Simulation summary

Compound, Symmetry, Case, Theory, Electronic density of states near the Fermi level (within about 0.4 eV) [states/eV per atom]
Cu3Sn, P63/mmc, "Sc atom occupying a Sn lattice site (Sc_Sn), substitution level 1/6", DFT-HSE06, 0.252